Simulation summary

a 5-atom Ni cluster on α-cristobalite SiO2(101) with 4.9 single silanols per nm² (lowest heaped or upright form) was studied in r²SCAN+rVV10, where its shortest Ni-Ni distance in the cluster equals 2.22 Å, its nearest-neighbor distance to a surface O atom equals 2.01 Å, its net atomic charge summed over the cluster, Bader method equals 0.10 e, its Hirshfeld net spin population N↑ − N↓ of the cluster equals 4.0 μB and its metal–support adhesion energy of the whole cluster, with the free cluster held in its adsorbed shape (positive if bound) equals 2.35 eV.

a 6-atom Ni cluster on TiN(111), with a full layer of NH in the places of the next N (lowest heaped or upright form) was studied in r²SCAN+rVV10 (remark: an idealized termination), where its shortest Ni-Ni distance in the cluster equals 2.20 Å, its nearest-neighbor distance to a surface H atom equals 1.87 Å, its net atomic charge summed over the cluster, Bader method equals 1.62 e, its Hirshfeld net spin population N↑ − N↓ of the cluster equals 4.4 μB and its metal–support adhesion energy of the whole cluster, with the free cluster held in its adsorbed shape (positive if bound) equals 7.42 eV.